Simulation summary

1. MnMoP2 in P63/mmc: PET-OMat-S (machine-learned potential) shear modulus (VRH average) 107.8 GPa, Hill Young's modulus EH 266.2 GPa, single-crystal elastic constant C11 232.5 GPa, single-crystal elastic constant C12 77.15 GPa, single-crystal elastic constant C13 148.4 GPa, single-crystal elastic constant C33 406.7 GPa
2. CaTiPt6 in P4/mmm: PET-OMat-S (machine-learned potential) shear modulus (VRH average) 72.25 GPa, Hill Young's modulus EH 189.9 GPa, single-crystal elastic constant C11 235.8 GPa, single-crystal elastic constant C12 142.6 GPa, single-crystal elastic constant C13 135.2 GPa, single-crystal elastic constant C33 235.0 GPa
3. lakargiite (calcium zirconium oxide): GGA-PBEsol shear modulus (VRH average) 90.44 GPa, Hill Young's modulus EH 228.4 GPa, ν_VRH 0.263, aggregate compressional wave velocity VP 7.750 km/s, shear sound speed (polycrystalline) 4.394 km/s; vs measured: Young's modulus 180 GPa (ceramic)
4. ZnSb2Te in R3m: PBEsol+D3 shear modulus (VRH average) 18.28 GPa, Hill Young's modulus EH 48.36 GPa, single-crystal elastic constant C11 71.67 GPa, single-crystal elastic constant C12 35.94 GPa, single-crystal elastic constant C13 30.49 GPa
5. SrHOI in C2/m, on the lattice of SrHOBr: r²SCAN shear modulus (VRH average) 10.30 GPa, Hill Young's modulus EH 28.78 GPa, ν_VRH 0.398, aggregate compressional wave velocity VP 3.620 km/s, shear sound speed (polycrystalline) 1.492 km/s
6. NaLi5Se6 in R32: SevenNet-0 (machine-learned potential) shear modulus (VRH average) 5.93 GPa, Hill Young's modulus EH 16.40 GPa, single-crystal elastic constant C11 29.45 GPa, single-crystal elastic constant C12 26.76 GPa, single-crystal elastic constant C13 -0.20 GPa, single-crystal elastic constant C33 109.3 GPa
7. Cs2AuBi in Cmcm: GGA-PBEsol shear modulus (VRH average) 4.39 GPa, Hill Young's modulus EH 11.79 GPa, ν_VRH 0.342, aggregate compressional wave velocity VP 1.666 km/s, shear sound speed (polycrystalline) 0.816 km/s
8. In2BPAs2 in Pm: PET-OMAD-S (machine-learned potential) shear modulus (VRH average) 27.55 GPa, Hill Young's modulus EH 71.62 GPa, ν_VRH 0.300, aggregate compressional wave velocity VP 4.251 km/s, shear sound speed (polycrystalline) 2.274 km/s, Debye temperature from elastic constants 270.3 K
9. ordered MgSn0.5Si0.5N2 in Aem2: PET-OMat-S (machine-learned potential) shear modulus (VRH average) 74.38 GPa, Hill Young's modulus EH 188.5 GPa, maximum zone-centre vibrational frequency of the computational cell 873.4 1/cm, relative energy vs. I-42m ordering 14.04 meV/atom, ν_VRH 0.267, aggregate compressional wave velocity VP 7.511 km/s
10. Sc2Hf2CoIrCu2 in P-4m2: PET-OMat-S (machine-learned potential) shear modulus (VRH average) 46.65 GPa, Hill Young's modulus EH 125.3 GPa, single-crystal elastic constant C11 204.1 GPa, single-crystal elastic constant C12 81.98 GPa, single-crystal elastic constant C13 112.2 GPa, single-crystal elastic constant C33 176.8 GPa
11. Hf6PtSn in P3: PET-MAD-S 1.6 (machine-learned potential) shear modulus (VRH average) 53.11 GPa, Hill Young's modulus EH 137.3 GPa, maximum zone-centre vibrational frequency of the computational cell 198.0 1/cm, relative energy vs. Pm-3 ordering -11.08 meV/atom, ν_VRH 0.293, aggregate compressional wave velocity VP 3.600 km/s
12. Sc2YS in R-3m: SevenNet-l3i5 (machine-learned potential) shear modulus (VRH average) 21.31 GPa, Hill Young's modulus EH 56.64 GPa, single-crystal elastic constant C11 84.78 GPa, single-crystal elastic constant C12 32.72 GPa, single-crystal elastic constant C13 42.17 GPa, single-crystal elastic constant C33 96.64 GPa